When a surface F atom (bonded to 2 Hf; 3.1 Å below the adsorbate-free surface's top heavy atom) beside intact adsorbed AlCl3 on fluorinated monoclinic HfO2(-111), with 18.3 F per nm² (coverage 0.76 per nm²) is calculated with PBEsol ΔSCF on r²SCAN+rVV10 geometries (remark: its lab check passed, but had no case like this; the surface is metastable, as it has a lower form; a bond of the surface opens), the core-level F 1s binding energy (from the vacuum level of the adsorbate-free surface, calibrated to one measured line) is 693.07 eV.